ordered In0.625Ga0.125Al0.25N (space group Pm) by LDA → ΔH_mix relative to Ga3AlN4 (Pmc21) and In3AlN4 (Pmc21) 12.42 meV per atom